First-principles data

Zr$_{6}$MnSi$_{2}$ (P$\bar{6}$2m) by r2SCAN meta-GGA -> energy of formation -0.45 eV per atom
Cu$_{3}$SnSb (P2$_{1}$/m) by DFT (PBEsol) -> density 8.598 g/cm³, mean distance to the nearest neighbour 2.587 Å, lattice constant a 5.495 Å, lattice constant b 4.032 Å, lattice constant c 7.614 Å, β of the conventional cell 99.27 °
Nb$_{2}$NiSi$_{2}$ (Immm), neutral vacancy on the Nb sublattice, supercell of 35 atoms by DFT-LDA -> density of states within about 0.4 eV of the Fermi level 0.440 states/eV per atom
Th$_{5}$Pb$_{4}$ (P6$_{3}$/mcm), As replacing Pb (9-fold site), on 1 of 16 sublattice sites by SCAN+rVV10 (remark: doubtful: it includes the strain energy of another functional's geometry) -> substitution energy -0.82 eV
NiSe (nickel selenide) (P6$_{3}$/m), (0001) surface plane, d$_{slab}$ = 3.7 Å by PBEsol+DMFT -> computed band gap 0.00 eV
Ga$_{2}$Al$_{2}$P$_{3}$Sb (P3m1) by PET-OMat-S (machine-learned potential) -> elastic constant C44 25.47 GPa, Poisson's ratio (Hill average) 0.292, Vickers hardness (empirical estimate) 4.918 GPa
Cs3Li3As2 (R-3m), neutral Cs vacancy (18-fold site), 32-atom cell by r2SCAN meta-GGA -> computed widest gap near the Fermi level 1.500 eV, computed gap between filled and empty levels 0.000 eV
RhNi$_{3}$Ge$_{4}$ (Pm), neutral vacancy on the Ge sublattice (site 1 of 4), supercell of 32 atoms by rev-vdW-DF2 -> density of states within about 0.4 eV of the Fermi level 0.414 states/eV per atom